Task: estimate the LAK on r2SCAN geometries result for a Zn atom (neighbours O at 1.88, 1.90 and 1.91 Å; nearest metal Zn at 2.70 Å; 2.88 Å from the defect) at interstitial H (charge +1; as a hydroxyl; nearest metals Zn at 2.5 Å, Zn at 2.5 Å, In at 2.6 Å, Zn at 2.9 Å and Zn at 2.9 Å) in amorphous ternary oxide containing indium and zinc in a mole ratio of 1 to 1 (remark: such values missed their lab check; a learned potential made the glass).
Answer: ⁶⁷Zn NMR quadrupolar coupling parameter C_Q 54.8 MHz and η (EFG) 0.09

Q: What does HSE06 on r2SCAN geometries give for a Zn atom (bonded to 4 O; 2.47 Å from the defect) at interstitial H (charge +1; as a hydroxyl; nearest metals Ga at 2.3 Å, Zn at 2.5 Å, Zn at 2.5 Å, Ga at 2.9 Å and Ga at 3.1 Å) in amorphous Ga-Zn oxide (Ga:Zn = 2:1) (remark: such values missed their lab check; a learned potential made the glass)?
A: The ⁶⁷Zn NMR quadrupolar coupling parameter C_Q is -18.2 MHz.

Task: estimate the r2SCAN result for a Zn atom (neighbours O at 1.96, 1.97 and 1.98 Å; H at 1.64 Å; nearest metal Zn at 2.73 Å; 1.64 Å from the defect) at an O vacancy holding two H (charge 0; as two H on metals; the missing O was bonded to 1 Ga and 3 Zn; nearest metals Zn at 1.9 Å, Zn at 2.0 Å, Zn at 2.5 Å, Ga at 3.2 Å and Zn at 3.3 Å) in amorphous phase of In-Ga-Zn-O with 2:1:3 cation stoichiometry (remark: such values missed their lab check; a learned potential made the glass).
Answer: ⁶⁷Zn NMR quadrupolar coupling parameter C_Q -10.3 MHz and η (EFG) 0.68

Task: estimate the r2SCAN result for a Zn atom (bonded to 4 O at 1.98 to 2.01 Å) in amorphous In-Ga-Zn oxide (In:Ga:Zn = 1:3:6) (defect-free, quenched sample 6) (remark: such values missed their lab check; a learned potential made the glass).
Answer: ⁶⁷Zn NMR quadrupolar coupling parameter C_Q 34.6 MHz and η (EFG) 0.22

Q: What does r2SCAN give for a Zn atom (bonded to 4 O; 3.03 Å from the defect) at an O vacancy (charge +2; the missing O was bonded to 4 Zn; nearest metals Zn at 2.5 Å, Zn at 2.6 Å, Zn at 2.6 Å, Zn at 2.9 Å and Zn at 3.0 Å) in amorphous phase of In-Ga-Zn-O with 5:1:6 cation stoichiometry (remark: such values missed their lab check; a learned potential made the glass)?
A: The ⁶⁷Zn NMR quadrupolar coupling parameter C_Q is 30.7 MHz and the η (EFG) is 0.56.

Task: estimate the LAK on r2SCAN geometries result for a Zn atom (neighbours O at 1.98, 2.01 and 2.13 Å; H at 1.66 Å; nearest metal In at 2.72 Å; 1.66 Å from the defect) at an O vacancy with one H 2.5 Å away (charge -1; as H on metal; the missing O was bonded to 1 In and 3 Zn; the metals nearest to the vacant site are In at 1.6 Å, Zn at 1.8 Å, Zn at 1.8 Å, Zn at 2.1 Å and In at 3.4 Å) in amorphous ternary oxide containing indium and zinc in a mole ratio of 1 to 2 (remark: such values missed their lab check; a learned potential made the glass; it may ionize in a larger cell; metals trap two of the electrons, and in HSE06 such forms are almost never as stable as charge +1).
Answer: ⁶⁷Zn NMR quadrupolar coupling parameter C_Q 19.0 MHz and η (EFG) 0.88

Q: What does HSE06 on r2SCAN geometries give for a Zn atom (bonded to 4 O; 3.90 Å from the defect) at an O vacancy with one H 2.4 Å away (charge -1; as H on metal; the missing O was bonded to 4 Zn; the metals nearest to the vacant site are Zn at 1.6 Å, Zn at 1.6 Å, Zn at 1.8 Å, Zn at 2.3 Å and Zn at 3.2 Å) in amorphous ternary oxide containing gallium and zinc in a mole ratio of 1 to 5 (remark: such values missed their lab check; a learned potential made the glass; the structure isn't a minimum in HSE06; it may ionize in a larger cell; metals trap two of the electrons, and in HSE06 such forms are almost never as stable as charge +1)?
A: The ⁶⁷Zn NMR quadrupolar coupling parameter C_Q is -14.8 MHz.

Task: estimate the HSE06 on r2SCAN geometries result for a Zn atom (bonded to 4 O; 2.71 Å from the defect) at an O vacancy with one H 3.0 Å away (charge -1; as H on metal; the missing O was bonded to 1 Ga and 2 Zn; the metals nearest to the vacant site are Ga at 1.6 Å, Zn at 1.7 Å, Zn at 2.0 Å, Zn at 3.0 Å and Zn at 3.2 Å) in amorphous phase of In-Ga-Zn-O with 5:1:3 cation stoichiometry (remark: such values missed their lab check; a learned potential made the glass; it may ionize in a larger cell; metals trap two of the electrons, and in HSE06 such forms are almost never as stable as charge +1).
Answer: ⁶⁷Zn NMR quadrupolar coupling parameter C_Q 25.0 MHz

Q: What does HSE06 on r2SCAN geometries give for a Zn atom (bonded to 3 O; to 4 O without the defect; 1.72 Å from the defect) at an O vacancy (charge 0; the missing O was bonded to 1 Ga and 2 Zn; nearest metals Ga at 1.5 Å, Zn at 1.6 Å, Zn at 1.7 Å, Zn at 3.5 Å and Zn at 3.6 Å) in amorphous ternary oxide containing gallium and zinc in a mole ratio of 1 to 1 (remark: such values missed their lab check; a learned potential made the glass)?
A: The ⁶⁷Zn NMR quadrupolar coupling parameter C_Q is -15.1 MHz.

Q: What does LAK on r2SCAN geometries give for a Zn atom (bonded to 4 O; 3.59 Å from the defect) at interstitial H (charge -1; as a hydroxyl; nearest metals Zn at 2.4 Å, Zn at 2.5 Å, Zn at 2.6 Å, Zn at 2.6 Å and Ga at 3.2 Å) in amorphous ternary oxide containing gallium and zinc in a mole ratio of 1 to 2 (remark: such values missed their lab check; a learned potential made the glass; metals trap two of the electrons, and in HSE06 such forms are almost never as stable as charge +1; includes a lasting rearrangement of the glass)?
A: The ⁶⁷Zn NMR quadrupolar coupling parameter C_Q is -48.2 MHz.

Task: estimate the HSE06 on r2SCAN geometries result for a Zn atom (bonded to 4 O at 1.91 to 1.97 Å) in amorphous phase of In-Ga-Zn-O with 2:3:1 cation stoichiometry (defect-free, melt-quenched sample 7) (remark: such values missed their lab check; a learned potential made the glass; the sign means little, as η is near 1).
Answer: ⁶⁷Zn NMR quadrupolar coupling parameter C_Q 16.0 MHz